{"formula": "Li2ZnO2", "sg": "I212121", "xc": "r2SCAN", "mass per unit volume [g/cc]": 3.78, "cohesive energy (E_coh) [eV atom⁻¹]": 3.88}
{"formula": "VIBr2", "sg": "P-1", "xc": "r2SCAN+U+rVV10", "mass per unit volume [g/cc]": 4.63, "E_compound − E_competing phases [meV per atom]": 16}
{"formula": "Rb2LiAlF6", "sg": "Fm-3m", "xc": "r2SCAN", "E_compound − E_competing phases [meV per atom]": 20}
{"formula": "alpha-quartz SiO2", "sg": "P3221", "experiment": "band gap = 9.3 eV (quartz, single crystal, 298 K, indirect)", "xc": "GW (G₀W₀@r2SCAN)", "theoretical energy gap [eV]": 9.75}
{"formula": "NbSiSe4Br4", "sg": "P-1", "xc": "r2SCAN+rVV10", "mass per unit volume [g/cc]": 4.17, "E_compound − E_competing phases [meV per atom]": 38, "cohesive energy (E_coh) [eV atom⁻¹]": 3.56}
{"formula": "CoCl2·2H2O", "sg": "C2/m", "xc": "r2SCAN+rVV10", "theoretical energy gap [eV]": 1.69}
{"formula": "ThB2O5", "sg": "P21/m", "experiment": "ThB2O5 (monoclinic, C2/m): density = 5.502 g/cm³ (calculated from lattice constants, X-ray)", "xc": "r2SCAN", "mass per unit volume [g/cc]": 5.66, "E_compound − E_competing phases [meV per atom]": 185, "cohesive energy (E_coh) [eV atom⁻¹]": 7.07}
{"formula": "Eu2BrClF2", "sg": "Pmma", "xc": "r2SCAN", "remark": "the magnetic order is undecided", "magnetization M [μ_B/atom]": 2.33}
{"formula": "Ge2SeS", "sg": "R3m", "xc": "r2SCAN+rVV10", "mass per unit volume [g/cc]": 4.90, "E_compound − E_competing phases [meV per atom]": 81, "cohesive energy (E_coh) [eV atom⁻¹]": 3.66}
{"formula": "KSr2ScSe4", "sg": "Cmmm", "xc": "derived from G0W0 with the Bethe-Salpeter equation (from r2SCAN)", "theoretical optical bandgap mismatch relative to a target of 3.1 eV [eV]": 0.12}
{"formula": "RbF", "sg": "Amm2", "experiment": "RbF (rock salt, Fm-3m): formation enthalpy = -131 kcal/mol", "xc": "r2SCAN+rVV10", "enthalpy of formation [eV atom⁻¹]": -2.88}
{"formula": "LaTiO2N", "sg": "P-3m1", "xc": "r2SCAN", "magnetization M [μ_B/atom]": 0.00}